Q: What does PET-OMat-S (machine-learned potential) give for Ba2NiP2 (I4/mmm)?
A: The volume is 32 Å³/atom.

Task: estimate the AM05 result for MoCo4Al5 (P4/mmm) (remark: doubtful: it includes the strain energy of another functional's geometry).
Answer: formation energy -0.5 eV/atom

Q: What does PBEsol give for orthorhombic BeSiP₂ (Amm2, orthorhombic)?
A: The shear modulus (Hill average) is 63.87 GPa, the Young's modulus (Hill average) is 156.2 GPa, the Poisson's ratio (Hill average) is 0.223, the longitudinal speed of sound in a polycrystal is 8.477 km/s, the transverse speed of sound in a polycrystal is 5.061 km/s and the elastic Debye temperature is 655.2 K.

Q: What does PBEsol give for tetragonal Sc₄AsS₄ (I4/m, tetragonal)?
A: The density of states within about 0.2 eV of the Fermi level is 0.262 states/eV per atom.

Q: What does PBEsol give for tetragonal Cs₄KCuO₂Te (P4/mmm, tetragonal)?
A: The calculated band gap is 0.8 eV.

Q: What does sX-LDA give for monoclinic CsKO₂ (C2/c, monoclinic)?
A: The calculated smallest direct gap is 3.240 eV.

Q: What does SevenNet-l3i5 (machine-learned potential) give for tetragonal Y₂CuPtGa₄Al₈ (I4/mmm, tetragonal)?
A: The formation energy is -0.5 eV/atom.

Task: estimate the HSE06 result for CaZnGe (P63/mmc).
Answer: volume 22 Å³/atom

Task: estimate the r2SCAN result for SiGe (Pnnm).
Answer: shear modulus (Hill average) 63.56 GPa, Young's modulus (Hill average) 152.7 GPa, Poisson's ratio (Hill average) 0.202, Vickers hardness (empirical estimate) 9.598 GPa and longitudinal speed of sound in a polycrystal 6.586 km/s

Q: What does r2SCAN give for UAsTe (P4/nmm)?
A: The bulk modulus is 70 GPa.

Q: What does PBEsol give for Au4CuAg4 (I-42m) (on the lattice of Au4CuIn4)?
A: The mean distance to the nearest neighbour is 2.606 Å and the mean distance from the Ag site to its 7 nearest neighbours is 2.932 Å.

Task: estimate the PET-MAD-S 1.6 (machine-learned potential) result for cubic SrWF₆ (Fm3̄m, cubic) (relaxed from I4/m).
Answer: volume 21 Å³/atom

Task: estimate the r2SCAN result for rhombohedral Sr₈SnPbO₁₂ (R3̄, rhombohedral) (uniaxial [112̄0] strain of +2%).
Answer: calculated smallest direct gap 2.857 eV

Task: estimate the r2SCAN+rVV10 result for CB4Cl6O (R3m) (remark: doubtful).
Answer: hole mass (harmonic mean over directions) 5.842 m_e

Task: estimate the PBEsol result for HfPdAgAl (F-43m).
Answer: elastic constant C44 54.65 GPa and Poisson's ratio (Hill average) 0.416

Q: What does PBEsol give for tetragonal Li₂SrGeSe₄ (I4̄2m, tetragonal)?
A: The volume is 24 Å³/atom.